HSE06 on r2SCAN geometries run on non-crystalline In–Ga–Zn oxide with [In]:[Ga]:[Zn] = 2:1:3, Zn atom (bonded to 5 O; to 4 O without the defect; 2.56 Å from the defect) at interstitial H (charge -1; as a hydroxyl; nearest metals Zn at 2.3 Å, Zn at 2.4 Å, Zn at 2.5 Å, Zn at 2.6 Å and In at 2.8 Å) (remark: such values missed their lab check; a learned potential made the glass; metals trap two of the electrons, and in HSE06 such forms are almost never as stable as charge +1; includes a lasting rearrangement of the glass) finished: ⁶⁷Zn quadrupolar coupling constant C_Q = -26.3 MHz
HSE06 on r2SCAN geometries run on amorphous Ga-Zn oxide (Ga:Zn = 1:1), Zn atom (bonded to 4 O at 1.94 to 2.01 Å) (the higher in coupling of 2 such), defect-free, quenched sample 8 (remark: such values missed their lab check; a learned potential made the glass) finished: ⁶⁷Zn quadrupolar coupling constant C_Q = -8.6 MHz
r2SCAN run on non-crystalline In–Ga–Zn oxide with [In]:[Ga]:[Zn] = 5:1:6, Zn atom (bonded to 4 O; to 5 O without the defect; 3.71 Å from the defect) at an O vacancy (charge +2; the missing O was bonded to 4 Zn; nearest metals Zn at 2.0 Å, Zn at 2.1 Å, Zn at 2.1 Å, Zn at 2.3 Å and Ga at 3.3 Å) (remark: such values missed their lab check; a learned potential made the glass; the sign means little, as η is near 1) finished: ⁶⁷Zn quadrupolar coupling constant C_Q = 15.8 MHz, electric field gradient asymmetry parameter = 0.90
HSE06 on r2SCAN geometries run on amorphous oxide of In and Zn in the atomic ratio 1:3, Zn atom (bonded to 4 O; 3.34 Å from the defect) at interstitial H (charge -1; as a hydroxyl; nearest metals Zn at 2.5 Å, In at 2.5 Å, Zn at 2.6 Å, In at 2.7 Å and Zn at 2.7 Å) (remark: such values missed their lab check; a learned potential made the glass; it may ionize in a larger cell; metals trap two of the electrons, and in HSE06 such forms are almost never as stable as charge +1) finished: ⁶⁷Zn quadrupolar coupling constant C_Q = 37.1 MHz
HSE06 on r2SCAN geometries run on amorphous oxide of In and Zn in the atomic ratio 1:2, Zn atom (bonded to 4 O at 1.88 to 2.11 Å), defect-free quenched configuration #3 (remark: such values missed their lab check; a learned potential made the glass) finished: ⁶⁷Zn quadrupolar coupling constant C_Q = -27.7 MHz
r2SCAN run on non-crystalline In–Ga–Zn oxide with [In]:[Ga]:[Zn] = 1:3:6, Zn atom (with a share of the trapped electrons; neighbours O at 2.03, 2.06 and 2.07 Å; nearest metal Ga at 2.56 Å; 1.42 Å from the defect) at an O vacancy (charge 0; the missing O was bonded to 1 Ga and 3 Zn; nearest metals Zn at 1.4 Å, Ga at 1.6 Å, Zn at 2.4 Å, Zn at 2.6 Å and Zn at 3.3 Å) (remark: such values missed their lab check; a learned potential made the glass; includes a lasting rearrangement of the glass; the sign means little, as η is near 1) finished: ⁶⁷Zn quadrupolar coupling constant C_Q = 12.3 MHz, electric field gradient asymmetry parameter = 0.86
HSE06 on r2SCAN geometries run on amorphous oxide of Ga and Zn in the atomic ratio 5:1, Zn atom (bonded to 4 O at 1.93 to 2.03 Å), defect-free quenched configuration #7 (remark: such values missed their lab check; a learned potential made the glass) finished: ⁶⁷Zn quadrupolar coupling constant C_Q = 12.9 MHz
HSE06 on r2SCAN geometries run on non-crystalline In–Ga–Zn oxide with [In]:[Ga]:[Zn] = 1:4:1, Zn atom (bonded to 4 O; 3.91 Å from the defect) at an O vacancy holding one H (charge -1; as H on metal; the missing O was bonded to 2 Ga and 1 Zn; nearest metals Ga at 1.5 Å, Ga at 1.5 Å, Zn at 2.1 Å, Zn at 3.5 Å and Zn at 3.6 Å) (remark: such values missed their lab check; a learned potential made the glass; metals trap two of the electrons, and in HSE06 such forms are almost never as stable as charge +1; the sign means little, as η is near 1) finished: ⁶⁷Zn quadrupolar coupling constant C_Q = -14.0 MHz